Computed values

InGa2N3 (P63mc) by r²SCAN => mean atomic volume 13 A^3/atom
CdPbTe2 (P-4m2) by GGA-PBEsol => mass per unit volume 5.943 g/cm^3, mean nearest-neighbor separation 2.905 Å, lattice parameter along the a axis 4.755 Å, unit-cell parameter c 7.103 Å, mean Pb-site bond distance (CN = 4) 3.111 Å
cubic lead(II) titanate (Pm-3m, #221) by BLYP (remark: doubtful) => electron effective mass m* 0.69 mₑ
NbRh3 (Pm-3m) by GGA-PBEsol => lattice parameter along the a axis 3.845 Å, mass per unit volume 11.73 g/cm^3, mean nearest-neighbor separation 2.719 Å; vs measured: a = 3.865 Å (L1_2)
Cs2 F3 Rb1 (I4/mmm, #139), biaxial ε_∥ = -1.2%, (110) plane by GGA-PBE => calculated direct band gap 5.426 eV
Al1 As2 Ga2 P1 (P3m1, #156), uniaxial ε_[0001] = +2.4%, ε_⊥ = 0 by PW91 => calculated direct band gap 0.588 eV
Hg1 Mn1 Te2 (Cm, #8) by PBE+U => net spin moment 0.0 μB per atom
Sr2CrGeO6 (Fm-3m) by r²SCAN+rVV10 => net spin moment 0.2 μB per atom
K2HfCl6 (Fm-3m) by GGA-PBEsol => Hill shear modulus 8.63 GPa, Young's modulus E in the Hill approximation 22.17 GPa, C11 24.83 GPa, C12 13.29 GPa, C44 11.31 GPa
La2 Pd2 Sn1 Zn1 (Pc, #7), biaxial ε_∥ = -1.2%, (100) plane by r²SCAN => average DOS within approximately ±0.4 eV of the Fermi level 0.612 states/eV per atom, strain-induced change in total energy 1.589 meV per atom, ⟨σ_∥⟩ (tension positive) -0.928 GPa
Sr2SnTiO6 (P4/mmm) by r²SCAN => mass per unit volume 5.714 g/cm^3, mean nearest-neighbor separation 2.138 Å, lattice parameter along the a axis 5.638 Å, unit-cell parameter c 4.002 Å, mean Sn-site bond distance (CN = 6) 2.027 Å
As1 B1 In1 N1 (P-6m2, #187) by vdW-DF-cx => harmonic mean of the directional hole effective masses 1.017 mₑ
Mn1 O1 Te1 (Imm2, #44) by GGA-PBE => net spin moment 0.0 μB per atom
titanium monosilicide (Cmmm, #65), biaxial ε_∥ = +2%, (100) plane by r²SCAN => mean atomic volume 15 A^3/atom
Ag2 Cr2 O19 Ti7 (C2/m, #12) by PBE+U => net spin moment 0.1 μB per atom
GaAl3O6 (R3), +3.6% shear strain between [11-20] and [0001] by GGA-PBEsol => strain-induced change in total energy 4.356 meV per atom, shearing stress 4.372 GPa